Simulation summary

Calculations on SrCeEuYBi2Au2O12 (P1) with r2SCAN yield a density of 8.32 g/cm³, an energy relative to competing phases of 69 meV atom⁻¹ and a cohesive energy per atom of 5.01 eV/atom.
Calculations on BiYPb3Se3 (Pm-3m) with r2SCAN+rVV10 yield a density of 8.12 g/cm³, an energy relative to competing phases of 182 meV atom⁻¹, a cohesive energy per atom of 3.79 eV/atom and a N(EF) of 0.25 per eV per atom.
With r2SCAN+U, we obtain for AlCoBeO4 (Pnma) a density of 4.64 g/cm³ and an energy relative to competing phases of -10 meV atom⁻¹.
With r2SCAN+U, we obtain for TiNi2SiO6 (P21/c) a density of 4.64 g/cm³ and an energy relative to competing phases of 25 meV atom⁻¹.
Calculations on Ti3FeLa2Sr2SiN7 (P21/m) with r2SCAN yield a density of 5.34 g/cm³, an energy relative to competing phases of 36 meV atom⁻¹, a cohesive energy per atom of 5.73 eV/atom and a N(EF) of 0.10 per eV per atom.
Calculations on SnCu3O5 (P1) with r2SCAN+rVV10 yield a density of 6.73 g/cm³, an energy relative to competing phases of 37 meV atom⁻¹ and a cohesive energy per atom of 4.49 eV/atom.
With r2SCAN+rVV10, we obtain for Co2GeTe5 (P63/mmc) a density of 7.27 g/cm³, an energy relative to competing phases of 139 meV atom⁻¹, a cohesive energy per atom of 3.34 eV/atom and a N(EF) of 0.63 per eV per atom.
Calculations on Ni8Mn7TaAs8 (F-43m) with r2SCAN yield a density of 7.56 g/cm³, an energy relative to competing phases of 4 meV atom⁻¹, a cohesive energy per atom of 4.20 eV/atom and a N(EF) of 0.19 per eV per atom.